Simulation summary

| Formula | Space group | Functional | Film's extinction coefficient k at 248 nm | Film's refractive index n at 248 nm |
|---|---|---|---|---|
| AuIrTe4 | P2/m | r²SCAN+rVV10, with independent particles | 2.32 | 1.75 |
| PrAg₂Sn₂ | I4/mmm | r²SCAN+rVV10, with independent particles | 2.65 | 1.50 |
| MgZr4N5 | I4/m | r²SCAN, with independent particles | 0.86 | 2.64 |
| LiCrMo₂O₈ | P1̄ | r²SCAN+U with the gap of HSE06, with independent particles | 0.31 | 2.65 |
| Y₃HfN₄ | Cmmm | r²SCAN, with independent particles | 0.86 | 2.38 |
| HoMn₆Sn₆ | P6/mmm | r²SCAN, with independent particles | 2.64 | 1.86 |
| gamma-Nb4N3 | I4/mmm | r²SCAN, with independent particles | 2.00 | 2.03 |
| B11 TiCu | - | r²SCAN, with independent particles | 2.50 | 2.02 |
| double perovskite NiMnIn₂O₆ | - | r²SCAN+U with the gap of HSE06, with independent particles | 1.14 | 2.47 |
| Sn₂Te₃ | R3̄m | r²SCAN+rVV10, with independent particles | 2.40 | 1.07 |
| Os | P6₃/mmc | r²SCAN, with independent particles | 4.05 | 2.18 |
| TiV2N | P4/nmm | r²SCAN, with independent particles | 2.62 | 1.74 |
| Cu₆Mn₉O₂₀ | Cm | r²SCAN+U with the gap of HSE06, with independent particles | 1.22 | 2.06 |
| LaCu | Pnma | r²SCAN, with independent particles | 2.25 | 1.23 |
| KHgAs | P6₃/mmc | r²SCAN+rVV10, with independent particles | 1.64 | 1.43 |
| Sr₁₈Ni₁₃O₄₂ | P1 | r²SCAN+U with the gap of HSE06, with independent particles | 0.93 | 1.77 |